Simulation summary

We ran r²SCAN+rVV10 on a random alloy of Bi1.267Ga0.733Te3 (R-3m) (remark: The cell didn't keep the structure that is given, since its atoms moved up to 1.1 Å from their sites, so its values are those of a distorted form) and found that its average length of the bismuth–tellurium bonds in this structure is 3.17 Å and its average length of the gallium–tellurium bonds in this structure is 3.13 Å.

When a (100)-oriented surface of C5H5CoN5O3 (P-1) (terminated by a half-occupied layer of H, with a half-occupied layer of N, C, H, C, a half-occupied layer of C, H, C, N, O, C, a half-occupied layer of N, a half-occupied layer of H and N beneath) is calculated with r²SCAN+rVV10, the surface relaxation Δz of the outer H atoms (relative to the slab center, outward positive) is 0.09 Å.